Q: What does RS-DDH give for tetragonal AlBAs₂ in P4̄m2?
A: The calculated band gap is 1.2 eV.

Q: What does r²SCAN+D3(BJ)-ATM give for monoclinic Sn₃Si₅GeC₃ in Cm?
A: The volume is 18 Å³ per atom.

Task: estimate the MACE-MPA-0 (machine-learned potential) result for trigonal Cu₃Ir₄Si₂ in P3̄m1.
Answer: bulk modulus 247 GPa

Task: estimate the PBEsol result for Mg4TeO7 in R3.
Answer: static dielectric constant 14

Task: estimate the EAM (force field) result for cubic Pd₇Al in Fm3̄m.
Answer: volume 15 Å³ per atom

Task: estimate the SCAN result for SbAl3BAs5 in R3m.
Answer: density of states within about 0.2 eV of the Fermi level 0.319 states/eV per atom

Task: estimate the EAM (force field) result for gamma-TiCu in P4/nmm (+2.4% biaxial strain in the (100) plane) (remark: without LO-TO splitting).
Answer: highest zone-center phonon frequency 264 cm⁻¹

Task: estimate the r²SCAN result for Ti3ReNi2 in P4/mmm.
Answer: density of states within about 0.4 eV of the Fermi level 0.934 states/eV per atom and highest zone-centre vibration of the computed cell 310.3 cm⁻¹

Task: estimate the r²SCAN result for trigonal GaPbIO₆ in P312 (-0.5% isotropic strain within the (0001) plane).
Answer: energy relative to the unstrained cell 0.583 meV/atom and mean in-plane stress, positive in tension -1.353 GPa

Q: What does PET-OMAD-S (machine-learned potential) give for Cu2In2TeS3 in C2?
A: The transverse speed of sound in a polycrystal is 2.048 km/s and the elastic Debye temperature is 241.9 K.

Task: estimate the r²SCAN result for Ca6Te2S3Se in C2.
Answer: mean distance from the Ca site to its 6 nearest neighbours 2.992 Å

Q: What does LDA give for LiYAuIn in F-43m?
A: The formation energy is -0.8 eV per atom.